DFT results

gas-phase ion-pair formation e⁻ + TeMe(SMe) → Te(SMe)⁻ + CH3⁺ + e⁻
functional: r2SCAN-D4//ωB97X-D3(BJ)
remark: not checked against measurements
thermochemical reaction threshold ΔE(0 K): 10.23 eV

CCH2CHC* + O* → CCHCHC* + OH* step on the (0001) surface of Ru
functional: optB88-vdW//rev-vdW-DF2
remark: not checked against measurements
ΔE_r (each adsorbed species calculated separately): 0.37 eV

OH-terminated a-WO3 (4.1 OH/nm²) as a model for tungsten native oxide, MoO2Cl2 adsorbed, 1.46 nm² cell, gas at 10 Pa
functional: transition-state theory on HSE06-D3(BJ)//r2SCAN+rVV10
remark: not checked against measurements; one patch of a glass that a learned potential made
log₁₀ of the equilibrium fractional surface coverage of the undissociated molecule at 250 °C, reactions excluded: -5.4

NH2/NH-terminated amorphous Si3N4 (4.3 NH2/nm², 4.3 NH/nm²), reaction [C2H3O2]* + Mo(CO)6 → [C2H3O2]Mo(CO)5* + CO at a full inhibitor layer of acetic acid (bound by AcOH + NH2* → C2H3O2* + NH3; 4.3 per nm²), 1.16 nm² cell
functional: rev-vdW-DF2//r2SCAN+rVV10
remark: not checked against measurements; its edge-sharing tetrahedra may be unusually reactive; one patch of a glass that a learned potential made; the slab has a lower form
saddle-point energy relative to the isolated reactants: 0.88 eV
E_a from the adsorbed state: 1.39 eV
E(adsorbed products) − E(separated reactants): 0.61 eV
ΔE_r for non-interacting reactants going to non-interacting products: 0.35 eV

Cu at the Ir(111)/TaN(0001) coincidence interface with Ta-terminated WC-type TaN, one solute atom per 1.02 nm², matched at 16:13 surface cells, rotated by 13.9°, TaN strained by 2.7% and 2.7%
functional: DFT (PBEsol)
remark: the same calculation in r2SCAN missed its lab check; an idealized interface, with no sites tried inside the TaN; the conductor would break within itself first
Rice-Wang strengthening energy per solute atom (positive = strengthening, negative = embrittling), solute remaining on the Ir surface: -0.19 eV

wurtzite GaN (P63mc), As on N's site next to a vacancy of Ga, net spin 1 μB at charge -2 and 0 μB at charge -3
functional: HISS
remark: this method missed its lab check
transition level ε(−2/−3) measured from the VBM: 3.29 eV
transition level ε(−2/−3) measured down from the CBM: 0.77 eV

H-Si(111) surface with each top Si atom singly terminated, etch step (*Si)3Si• + HCl(g) → (*Si)3SiCl + H(g) (the dangling bond taking Cl from HCl), 1.15 nm² cell
functional: r2SCAN+rVV10
remark: not checked against measurements
reactant adsorption energy (negative if bound): -0.20 eV
ΣE(isolated products) − ΣE(isolated reactants): 0.28 eV
relative energy of the adsorbed product state (separated reactants = 0): 0.26 eV
desorption energy of the gas-phase product: 0.02 eV

reaction SiH2* → SiH* + H* on Ru/Si-terminated CsCl-type RuSi(110)
functional: rev-vdW-DF2
Si-H separation at the saddle point for the dissociating bond: 3.46 Å
abs(ν_imag) at the TS, rigid slab: 500 cm⁻¹
q_ads(TS), net Bader charge: 0.27 e
ZPVE correction to the forward barrier height: -0.10 eV

wurtzite AlN (P63mc), P on Al's site, charge -2, P relaxed off the site, no free-carrier scattering, 1e20 defects/cm³, averaged over directions
functional: PBEsol (partly with r2SCAN force constants) + T-matrix and Boltzmann transport
remark: the same calculation in r2SCAN missed its lab check on dopants that give free carriers; the defect's scattering is probably a little low
κ_lat at 300 K with the defect modeled as a pure force-constant perturbation: 84.7 W m⁻¹ K⁻¹

HfZrO4 (Pc), Si on Hf's site, an ordered alloy, in its lowest form at each charge
functional: hybrid DFT (HSE06)
remark: not checked against measurements
transition level ε(0/−1) measured from the VBM: 4.92 eV
∂(ε(0/-1) − E_VBM)/∂P: -22 meV/GPa
pressure coefficient of E_C − ε(0/-1): 33 meV/GPa

the gas-phase reaction Ru(dmbd)(CO)2 + SiH3NHSiH3 → RuH(N(SiH3)2)(dmbd)(CO)2, second reactant: a molecular model of an imide bridge; surface modeled: silicon nitride; dmbd: 2,3-dimethylbutadiene
functional: ωB97M-V//ωB97X-D3(BJ)
ratio of the Eckart tunneling-corrected to the uncorrected rate constant for the highest TS at 100 °C: 2.4
ratio of the Eckart tunneling-corrected to the uncorrected rate constant for the highest TS at 200 °C: 1.7
ratio of the Eckart tunneling-corrected to the uncorrected rate constant for the highest TS at 300 °C: 1.4
ratio of the Eckart tunneling-corrected to the uncorrected rate constant for the highest TS at 400 °C: 1.3

vacant O site in amorphous In–Ga–Zn oxide (In:Ga:Zn = 4:1:1), mean over sites
functional: DD-PBE0 + transition-state theory with r2SCAN prefactors
remark: a learned potential made the glass; not checked against measurements; only 7 of 28 sites gave a value; in r2SCAN it would probably ionise first at most sites; a larger cell would probably lower r2SCAN's barrier at most sites
log₁₀ Γ_v (Γ_v in s⁻¹), minimum-barrier vacancy hop, charge 0, T = 100 °C: -6.1
log₁₀ Γ_v (Γ_v in s⁻¹), minimum-barrier vacancy hop, charge 0, T = 250 °C: -0.6
log₁₀ Γ_v (Γ_v in s⁻¹), minimum-barrier vacancy hop, charge 0, T = 400 °C: 2.5